First-principles data

Task: estimate the r2SCAN molecular dynamics result for one impact of a neutral 35 eV Ar atom on rearranged form of bare β-Si3N4(0001) (incident along the normal, aimed at a point 0.1 Å from the highest Si atom, on a line that passes 0.10 Å from Si 0.6 Å below the top and 1.66 Å from N at the top, slab at 0 K) (remark: one trajectory, not a mean).
Answer: maximum depth d_max of Ar below the topmost host atom (negative above it) -0.47 Å, projectile–N distance of closest approach 1.99 Å, projectile–Si distance of closest approach 1.41 Å, highest single-atom silicon recoil energy in the target 14.42 eV and highest single-atom nitrogen recoil energy in the target 7.11 eV

Q: What does r2SCAN molecular dynamics give for one impact of a neutral 75 eV Ar atom on F-Si(100)(2×1) with one Si-F bond on each dimer atom (incidence 0° from the normal, target 0.1 Å from the outermost atom, F, straight path 0.11 Å from F elevated 1.5 Å above the top and 0.60 Å from Si at the top, T_slab = 0 K) (remark: the slab is thin for this impact; one trajectory, not a mean)?
A: The maximum depth d_max of Ar below the topmost host atom (negative above it) is -0.33 Å.